Langmuir–Hinshelwood reaction between C₆H₆* and O* giving cyclo[CCHCHCHCHCH]* and OH* on Ru(101̄5) by harmonic transition-state theory on RPBE//rev-vdW-DF2 -> log10 of the forward rate coefficient in s⁻¹ per surface site at 200 °C, for unit coverages of the reactants -3.7, log10 of the forward rate coefficient in s⁻¹ per surface site at 300 °C, for unit coverages of the reactants -0.9, log10 of the forward rate coefficient in s⁻¹ per surface site at 400 °C, for unit coverages of the reactants 1.1, common logarithm of the rate constant of the back reaction in s⁻¹ per site, at 300 °C and unit coverages 2.0
polar orthorhombic (Pca21) ZrO2 with Sr on 6.25% of the cation sites and compensating vacancies on 3.12% of the O sites, with the dopants filling adjacent cation planes in turn, normal to the polar phase's b axis, stress-free, Zr30Sr2O62 cell, uniform polarization reversal with oxygen crossing the cation planes, through Pbcm by PBEsol (remark: the same calculation in r2SCAN+rVV10 missed its lab check; real films switch at far lower fields) -> homogeneous-switching coercive field from the path's steepest slope, forward 18.0 MV/cm, backward intrinsic coercive field (maximum-slope estimate from the switching path) 18.1 MV/cm
Ti₃O (No. 163), r2SCAN-optimized geometry by r2SCAN + Boltzmann transport with a constant mean free path (remark: this method missed its lab check; the mean Hall coefficient's sign depends on the scattering that is assumed; the bands' parts of the mean Hall coefficient nearly cancel, so unequal scattering could change even its sign; so anisotropic that a polycrystal's value can lie far from the mean) -> weak-field ordinary Hall coefficient at 295 K with the magnetic field along the a axis -2.69 ×10⁻¹⁰ m³/C, ordinary Hall resistivity per unit field ρH/B at 295 K for weak B along c (negative for electron-like conduction) 8.36 ×10⁻¹⁰ m³/C, directionally averaged low-field Hall coefficient R0 at T = 295 K 0.993 ×10⁻¹⁰ m³/C
Br-covered NiAl(110) (1.1 Br/nm² on the terrace), etch step *NiBr + *Br → NiBr2(g) (the Ni is an adatom, and takes Br from the terrace), 0.92 nm² supercell by r2SCAN+rVV10 (remark: not checked against measurements) -> kinetic barrier 0.23 eV, reverse activation barrier relative to the adsorbed products 0.12 eV